{"compound": "Ga2AlP2As", "space_group": "Imm2", "method": "PBEsol", "lowest zone-center optical phonon frequency (negative if imaginary) [cm-1]": 93.16}
{"compound": "monoclinic Ca₂Cl₂HgO₂", "space_group": "C2/m", "method": "PBEsol", "hole effective mass mh* harmonically averaged over directions [m_e]": 2.136, "VRH shear modulus G [GPa]": 19.54, "Hill Young's modulus EH [GPa]": 51.64, "Poisson's ratio (Hill)": 0.322, "polycrystalline longitudinal elastic wave velocity vl [km/s]": 4.063}
{"compound": "monoclinic Cu₃AlGa₂O₆ (copper aluminum gallium oxide)", "space_group": "C2/m", "method": "HSE06", "V/N [Å³ per atom]": 10.6}
{"compound": "Rb2ZrClI3Br2", "space_group": "Cm", "system": "+1% uniaxial strain along [001]", "method": "r²SCAN", "maximum first-shell bond length around zirconium [Å]": 2.898, "mean ε_trans [%]": -0.223}
{"compound": "rhombohedral KLuIn₂Br₆ (potassium lutetium indium bromide)", "space_group": "R3", "method": "PBEsol", "elastic modulus C13 [GPa]": 11.20, "elastic modulus C33 [GPa]": 11.58, "elastic modulus C44 [GPa]": 5.43, "Poisson's ratio (Hill)": 0.395, "polycrystalline longitudinal elastic wave velocity vl [km/s]": 2.038, "vt (polycrystal) [km/s]": 0.849}
{"compound": "Ag3NbS4", "space_group": "P-43m", "method": "TPSS", "computed VBM–CBM gap [eV]": 1.78}
{"compound": "cubic Ba₂AuP (barium gold phosphide)", "space_group": "Fm3̄m", "system": "+1.5% (111) biaxial strain, out-of-plane dimension fixed", "method": "TASK", "computed minimum direct band gap [eV]": 1.788}
{"compound": "TlMgYCl6", "space_group": "P312", "method": "LDA", "hole effective mass mh* harmonically averaged over directions [m_e]": 0.881}